Simulation summary

r2SCAN+rVV10 predicts that BaAg$_{2}$SiSe$_{3}$S (Cm) has a volume of 24.9 Å³ per atom. r²SCAN gives BaPt$_{3}$Ge$_{2}$ (barium platinum germanide) (C2/m) a volume of 19.5 Å³ per atom.